Computed values

According to GGA-PBEsol, Pt diffusion along the Σ5 (210)[001] symmetric tilt grain boundary in fcc Rh (remark: the same calculation in r2SCAN missed its lab check) has a segregation energy referenced to the solute's lowest-energy site in bulk Rh (negative values favor segregation) of -0.28 eV.